DFT results

tetragonal RuZn3 (I4/mmm)
functional: r2SCAN
nearest-neighbour Ru–Zn distance: 2.63 Å
Zn–Zn nearest-neighbor distance: 2.63 Å

orthorhombic Ca2NiRhN2 (Pmmm)
functional: r2SCAN
nearest-neighbour Ni–N distance: 1.75 Å
nearest-neighbour Rh–N distance: 1.87 Å
nearest-neighbour Ca–N distance: 2.51 Å

rhombohedral KAmPo2 (R-3m)
functional: r2SCAN+rVV10
nearest-neighbour Am–Po distance: 3.24 Å
nearest-neighbour K–Po distance: 3.57 Å

cubic InV4Se8 (F-43m)
functional: r2SCAN
nearest-neighbour V–Se distance: 2.47 Å
nearest-neighbour In–Se distance: 2.56 Å

tetragonal Sr2ZnGa (P4/mmm)
functional: r2SCAN
nearest-neighbour Sr–Ga distance: 3.36 Å
nearest-neighbour Sr–Zn distance: 3.37 Å

NbMnIr2 (P4/mmm)
functional: r2SCAN
nearest-neighbour Mn–Ir distance: 2.72 Å
nearest-neighbour Nb–Ir distance: 2.72 Å

tetragonal NdTbCu2O2Te2 (P4mm)
functional: r2SCAN
nearest-neighbour Tb–O distance: 2.28 Å
nearest-neighbour Nd–O distance: 2.35 Å
nearest-neighbour Cu–Te distance: 2.64 Å

orthorhombic VRh5 (Cmmm)
functional: r2SCAN
nearest-neighbour V–Rh distance: 2.62 Å
Rh–Rh nearest-neighbor distance: 2.63 Å

Co2Ni5Pt (Immm)
functional: r2SCAN
nearest-neighbour Co–Ni distance: 2.36 Å
Pt–Pt nearest-neighbor distance: 2.52 Å

cubic NdOs4P12 (Im-3)
functional: r2SCAN
P–P nearest-neighbor distance: 2.32 Å
nearest-neighbour Os–P distance: 2.37 Å
nearest-neighbour Nd–P distance: 3.12 Å

Na4LaSc3Se8 (R-3m)
functional: r2SCAN
nearest-neighbour Sc–Se distance: 2.75 Å
nearest-neighbour Na–Se distance: 2.89 Å
nearest-neighbour La–Se distance: 2.93 Å

hexagonal MgCr6P4 (P-6m2)
functional: r2SCAN
nearest-neighbour Cr–P distance: 2.35 Å
nearest-neighbour Mg–P distance: 2.78 Å